Simulation summary

[r²SCAN] alpha-quartz SiO2, rhenium dopant on a silicon site, total spin moment of 1 μB in the 0 charge state and 2 μB in the -1 charge state, with a metastable structure in the -1 charge state (remark: this method missed its lab check): ε(−1/0) − Ev = 5.00 eV, Ec − ε(−1/0) = 1.61 eV
[rev-vdW-DF2] CH3CH(CH3)CH2CH(CH3)CH3 adsorbed on Ru(0001) (remark: this method missed its lab check on binding energies): Gibbs adsorption energy within the harmonic approximation at 200 °C and 10 Pa = 0.41 eV, Gibbs adsorption energy within the harmonic approximation at 300 °C and 10 Pa = 0.66 eV, Gibbs adsorption energy within the harmonic approximation at 400 °C and 10 Pa = 0.90 eV